compound & space group & case & functional & remark & result \\
\hline
polar orthorhombic hafnium(IV) oxide & Pca2$_{1}$ & substitutional Mg on the Hf site next to substitutional Zr on the Hf site (MgHf–ZrHf) & r2SCAN & the host may rearrange around Mg_Hf(0) & binding energy (positive if they attract) (Mg_Hf(0) + Zr_Hf(0) → Mg_Hf–Zr_Hf(0)) 0.49 eV \\
bixbyite diindium trioxide & Ia$\bar{3}$ & substitutional C on the O site next to substitutional Mg on the In site (CO–MgIn) & PBE0 & C_O–Mg_In(+3) has rearranged away from the named sites; the host may rearrange around C_O(+4) & binding energy (positive if they attract) (C_O(+4) + Mg_In(-1) → C_O–Mg_In(+3)) 2.26 eV \\
α-quartz silicon(IV) oxide & - & substitutional C on the Si site next to an interstitial H atom (C$_{\mathrm{Si}}$–H$_{\mathrm{i}}$) & PBE0 & - & binding energy (positive if they attract) (C_Si(0) + H_i(+1) → C_Si–H_i(+1)) 1.18 eV; binding energy (positive if they attract) (C_Si(0) + H_i(-1) → C_Si–H_i(-1)) 1.53 eV \\
beta-trisilicon tetranitride & P6$_{3}$/m & substitutional Hf on the Si site next to Si on the N site (HfSi–SiN) & HSE06 & Hf_Si–Si_N(+4) may not be converged & binding energy (positive if they attract) (Fermi level at the valence band's top) 3.46 eV \\
HfSiO4 & I41/amd & Al on Si's site next to Al on Si's site & HSE06 & - & binding energy (positive if they attract) (Fermi level at mid-gap) -0.25 eV; binding energy (positive if they attract) (Fermi level at the conduction band's bottom) -0.25 eV; binding energy (positive if they attract) (between neutral defects) 0.85 eV \\
monoclinic gallium sesquioxide & - & substitutional Al on the Ga site next to substitutional C on the O site (AlGa–CO) & HSE06 & Al_Ga–C_O(+4) has rearranged away from the named sites & binding energy (positive if they attract) (Fermi level at mid-gap) -0.18 eV \\
4H-SiC & P63mc & Cl on C's site next to a vacancy of C & HSE06 & Cl_C–v_C(+1) has rearranged away from the named sites & binding energy (positive if they attract) (Cl_C(+1) + v_C(0) → Cl_C–v_C(+1)) 3.11 eV \\
monoclinic zirconium(IV) oxide & P2$_{1}$/c & substitutional Ga on the Zr site next to substitutional Ti on the Zr site (GaZr–TiZr) & HSE06 & the host may rearrange around Ga_Zr–Ti_Zr(+1); the host may rearrange around Ga_Zr(+1) & binding energy (positive if they attract) (Ga_Zr(+1) + Ti_Zr(0) → Ga_Zr–Ti_Zr(+1)) 0.32 eV \\